First-principles data

formula  case  functional  Ga–As_LG distance (LG: leaving group) [Å]  magnitude of the imaginary wavenumber [cm^-1]  forming Ga–O bond distance [Å]  angle of the bond being formed to the leaving-group bond [degrees]
third transition state in the aqueous oxidation of the Ga-As bond of Ga(OH)2(H2O)-AsH2 (a cluster model of GaAs) by H2O2  4 further explicit waters, etchant at 1 mol/L, multistep oxidation; at this point: Ga-O forms and Ga-As breaks  B3LYP-D4/C-PCM  2.565  82  2.941  178